Computed values

Crystal	Symmetry	Functional	Remark	Energy of formation [eV/atom]
FeCo₂PtN	P4/mmm, tetragonal	PBEsol	-	-0.15
WPt₂Cu	P4/mmm, tetragonal	LDA	-	-0.28
LaPd4Zn	Cmmm	SCAN+rVV10	-	-0.75
Cu₂Sn	Fd3̄m, cubic	AM05+SOC	doubtful: it includes the strain energy of another functional's geometry	0.01
ordered AlAs₀.₈Sb₀.₂	I4̄, tetragonal	PET-OMat-S (machine-learned potential)	-	-0.40
NbPt₂	I4/mmm, tetragonal	r2SCAN	-	-0.75
AlSiS₃	C2/m, monoclinic	PBEsol+D3(BJ)	doubtful: it includes the strain energy of another functional's geometry	-0.80
AgSc₄AlSe₈	P4̄2m, tetragonal	SevenNet-l3i5 (machine-learned potential)	-	-1.18